Computed values

* FePtPdNi5 (P4/mmm, No. 123): HSE06 hybrid DFT theoretical bandgap energy 0.00 eV
* CdInGaSe2Te2 (C2), at 1 GPa: HSEsol theoretical bandgap energy 1.79 eV
* TiGeO4 (I-4m2, No. 119), (001)-plane biaxial strain: -2%: Hartree-Fock theoretical bandgap energy 13.69 eV
* CuCdGaTe3 (Cm, No. 8): HSE06 hybrid DFT theoretical bandgap energy 0.95 eV
* TiSi2C3 (P3m1, No. 156): optB88-vdW theoretical bandgap energy 0.96 eV
* cupric molybdate-III (P-1, No. 2): HSE12 (remark: not the ground state) theoretical bandgap energy 3.51 eV
* AuAlSe2 (I-42d, No. 122): TASK theoretical bandgap energy 1.30 eV
* FrAgF5 (C2/m, No. 12), (010)-plane biaxial strain: -1%: MGGAC theoretical bandgap energy 0.00 eV
* TiPtS2Se2 (P3m1, No. 156), uniaxially strained by -2% along [1-100]: HSE06+D3(BJ) theoretical bandgap energy 0.22 eV
* ZrMoTiTe6 (R3): HSE12s theoretical bandgap energy 0.00 eV
* Cs4BeP2 (R-3m, No. 166): DD-RSH-CAM+SOC theoretical bandgap energy 2.27 eV
* Ga2AlAsBi2 (P3m1, No. 156): HISS theoretical bandgap energy 0.00 eV
* LaLuO3 (lanthanum lutetium oxide) (P6_3/mmc, No. 194): HISS+SOC theoretical bandgap energy 5.44 eV [measured: LaLuO3 (perovskite, Pnma): optical gap 5.6 eV]
* Zr8Pt2AgAu (I4/mmm, No. 139), (100)-plane biaxial strain: -0.8%: r²SCAN+SOC theoretical bandgap energy 0.00 eV
* ZnPbSn2P3Sb (P1, No. 1), (100)-plane biaxial strain: +0.5%: SOGGA11-X theoretical bandgap energy 1.83 eV
* RbAlPH (P63mc), -1.5% biaxial strain in the (0001) plane: B3LYP+SOC theoretical bandgap energy 3.41 eV